Computed values

Task: estimate the PET-OMat corrected by r²SCAN, by classical dynamics result for GdZr7O15F (space group P1) (temperature: 1000).
Answer: mean α<sub>L</sub> (300–1000 K) from MD with a DFT-corrected interatomic potential 10.5 ppm/°C

Task: estimate the PET-OMat corrected by r²SCAN, by classical dynamics result for AgNpO4 (space group Cmmm) (temperature: 1000).
Answer: mean α<sub>L</sub> (300–1000 K) from MD with a DFT-corrected interatomic potential 13.8 ppm/°C